First-principles data

- C<sub>2</sub>TaV (space group P4/mmm, No. 123): PET-OMAD-S (machine-learned potential) volume 10.0 Å³ per atom
- ordered Ga<sub>0.2</sub>Al<sub>0.8</sub>P (space group I-4, No. 82): PBEsol volume 20.4 Å³ per atom